Simulation summary

CaY₃Pt₄Mg₂ in C2, monoclinic
functional: GGA-PBEsol
θD from elastic constants: 241.4 K

Ba₂TiMnO₆ in Fm-3m, cubic
functional: r²SCAN
remark: not the ground state; doubtful
average electron effective mass: 0.43 m0

aluminium sulphide in I4₁md, tetragonal
functional: GGA-PBEsol
volume per atom: 23.6 Å³ per atom

BaAg2GaSn in Imm2
functional: HSEsol
near-Fermi-level density of states (DOS, window half-width ≈ 0.2 eV): 0.350 states/eV per atom

strontium hexafluoroplumbate in R-3, rhombohedral, constrained to the SrSnF₆ lattice
functional: HSE
calculated Eg: 6.23 eV

W₆AlSi in Pm-3, cubic
functional: rev-vdW-DF2
volume per atom: 15.1 Å³ per atom

Cs₂O₈IBr in I-4m2, tetragonal, (001) plane strained biaxially by +0.5%
functional: GGA-PBEsol
calculated minimum vertical band gap: 2.525 eV

V₇W in I4/mmm, tetragonal
functional: OFR2
volume per atom: 13.4 Å³ per atom